Q: What does r2SCAN give for Ru (hcp) sigma-7 (21-30)[0001] symmetric tilt boundary containing Zn (substituting on the most compressed Ru site, one solute atom per 0.61 nm²) (remark: this method missed its lab check)?
A: The segregation energy from a substitutional site in bulk Ru (negative if bound) is -0.67 eV.